With N12-SX, we obtain for MgCdZnO3 (P63mc) a calculated E_g^dir of 2.199 eV.
With HSE06, we obtain for lithium niobate-type ZnGeO3 (+3.6% [1-100]/[11-20] shear strain) a calculated E_g^dir of 3.633 eV.
When unstrained AgGaTe2 (chalcopyrite, I-42d) is measured, the band gap is 1.32 eV (298 K, direct). With r2SCAN, we obtain for chalcopyrite AgGaTe2 ((110) in-plane biaxial strain of +1.5%) a calculated E_g^dir of 0.694 eV.
Calculations on ordered Cd0.8Hg0.2S0.8Se0.2 (R3m) with r²SCAN0+SOC yield a calculated E_g^dir of 2.158 eV.
With MS2, we obtain for NaCuHgGeSSe3 (P1) a calculated E_g^dir of 0.270 eV.
With HSEsol, we obtain for RbGaO2 (I-42d) a calculated E_g^dir of 4.928 eV.
With WC, we obtain for ordered NaIn0.5Ga0.5Se2 (I-4) a calculated E_g^dir of 1.530 eV.
Calculations on HfSSe (Pnma) with evGW@r²SCAN yield a calculated E_g^dir of 1.707 eV.